Q: What does PBE give for hexagonal ZrNbN2 in P-6m2 (uniaxial [11-20] strain of +3.6%, laterally clamped)?
A: The electronic density of states near the Fermi level (within about 0.2 eV) is 0.444 states/eV per atom, the average electron speed at the Fermi level is 4.013 10⁵ m/s, the total energy per atom referenced to zero strain is 21.27 meV/atom and the σ_uniaxial (tensile > 0) is 16.18 GPa.

Q: What does PBEsol give for rhombohedral ZrTaCSi in R3m?
A: The electronic density of states near the Fermi level (within about 0.2 eV) is 0.610 states/eV per atom and the average electron speed at the Fermi level is 4.271 10⁵ m/s.

Q: What does RPBE give for orthorhombic CaIrO3 in Cmcm?
A: The electronic density of states near the Fermi level (within about 0.2 eV) is 0.600 states/eV per atom, the near-E_F spin polarization is -8.31 % and the maximum atom-resolved spin moment is 0.294 Bohr magnetons.

Task: estimate the r2SCAN result for ZnSiN2 in P-6m2.
Answer: electronic density of states near the Fermi level (within about 0.2 eV) 0.255 states/eV per atom and average electron speed at the Fermi level 5.135 10⁵ m/s

Q: What does r2SCAN give for orthorhombic NiGe?
A: The electronic density of states near the Fermi level (within about 0.2 eV) is 0.277 states/eV per atom.

Q: What does r2SCAN give for tetragonal CuO in P4_2/mmc (+1.5% (001) biaxial strain)?
A: The electronic density of states near the Fermi level (within about 0.2 eV) is 0.532 states/eV per atom and the average electron speed at the Fermi level is 3.086 10⁵ m/s.

Q: What does LDA give for CsCl-type CoSi in Pm-3m?
A: The electronic density of states near the Fermi level (within about 0.2 eV) is 0.890 states/eV per atom, the near-E_F spin polarization is -51.74 %, the maximum atom-resolved spin moment is 0.437 Bohr magnetons and the ΔE relative to P213 is 215.4 meV/atom.

Task: estimate the PBEsol result for monoclinic AuCo2BiO4 in C2/m (-1% (001) biaxial strain).
Answer: electronic density of states near the Fermi level (within about 0.2 eV) 0.325 states/eV per atom, total energy per atom referenced to zero strain 2.331 meV/atom and direction-averaged in-plane stress σ_ip (positive for tension) -2.886 GPa